| Crystal | Symmetry | Functional | Result |
|---|---|---|---|
| tetragonal LuCu2O4 | #88 | DFT-r2SCAN | root mean square atomic displacement (Lu, ∥ c, 298 K) 0.059 Å; u_rms,⊥c(Lu, 298 K) 0.064 Å; root mean square atomic displacement (Cu, ∥ c, 298 K) 0.057 Å; u_rms,⊥c(Cu, 298 K) 0.067 Å; root mean square atomic displacement (O, ∥ c, 298 K) 0.065 Å; u_rms,⊥c(O, 298 K) 0.076 Å |
| tetragonal Mg14ZnCoO16 | #123 | r²SCAN+U | root mean square atomic displacement (O, ∥ c, 298 K) 0.064 Å; u_rms,⊥c(O, 298 K) 0.064 Å |
| BiAl2SbO8 | Cmmm | DFT-r2SCAN | rms displacement of Sb along the a axis at 298 K 0.048 Å; rms vibrational amplitude of Sb in the b direction at 298 K 0.056 Å; root mean square atomic displacement (Sb, ∥ c, 298 K) 0.043 Å; rms displacement of O along the a axis at 298 K 0.074 Å; rms vibrational amplitude of O in the b direction at 298 K 0.071 Å; root mean square atomic displacement (O, ∥ c, 298 K) 0.062 Å |
| tetragonal Ta2NiRuSn2 | #122 | DFT-r2SCAN | root mean square atomic displacement (Ta, ∥ c, 298 K) 0.059 Å; u_rms,⊥c(Ta, 298 K) 0.059 Å; root mean square atomic displacement (Ni, ∥ c, 298 K) 0.065 Å; u_rms,⊥c(Ni, 298 K) 0.065 Å; root mean square atomic displacement (Ru, ∥ c, 298 K) 0.057 Å; u_rms,⊥c(Ru, 298 K) 0.056 Å |
| trigonal Ca3Mg2Cu2P4 | #164 | DFT-r2SCAN | root mean square atomic displacement (Ca, ∥ c, 298 K) 0.087 Å; u_rms,⊥c(Ca, 298 K) 0.091 Å; root mean square atomic displacement (Mg, ∥ c, 298 K) 0.091 Å; u_rms,⊥c(Mg, 298 K) 0.088 Å; root mean square atomic displacement (Cu, ∥ c, 298 K) 0.100 Å; u_rms,⊥c(Cu, 298 K) 0.089 Å |
| rhombohedral Ba3TeO6 | #148 | DFT-r2SCAN | root mean square atomic displacement (Ba, ∥ c, 298 K) 0.101 Å; u_rms,⊥c(Ba, 298 K) 0.095 Å; root mean square atomic displacement (Te, ∥ c, 298 K) 0.079 Å; u_rms,⊥c(Te, 298 K) 0.078 Å; root mean square atomic displacement (O, ∥ c, 298 K) 0.114 Å; u_rms,⊥c(O, 298 K) 0.109 Å |
| CsAuSe3 | C2/c | r²SCAN+rVV10 | rms displacement of Se along the a axis at 298 K 0.153 Å; rms vibrational amplitude of Se in the b direction at 298 K 0.179 Å; root mean square atomic displacement (Se, ∥ c, 298 K) 0.160 Å |
| rhombohedral MgIn4SnSe8 | #160 | r²SCAN+rVV10 | root mean square atomic displacement (Mg, ∥ c, 298 K) 0.138 Å; u_rms,⊥c(Mg, 298 K) 0.123 Å; root mean square atomic displacement (In, ∥ c, 298 K) 0.158 Å; u_rms,⊥c(In, 298 K) 0.125 Å; root mean square atomic displacement (Sn, ∥ c, 298 K) 0.128 Å; u_rms,⊥c(Sn, 298 K) 0.161 Å |